Computed values

B3LYP-D4/C-PCM predicts that the first activated complex in the rupture of the In-P bond of the InP model cluster In(OH)<sub>2</sub>(H<sub>2</sub>O)-PH<sub>2</sub> by H2O in aqueous medium (6 further explicit waters, in pure water, hydrolysis; at this point: H transfer) has a In-P distance (bond to the leaving group) of 2.533 Å and a magnitude of the imaginary frequency of 1084 cm-1.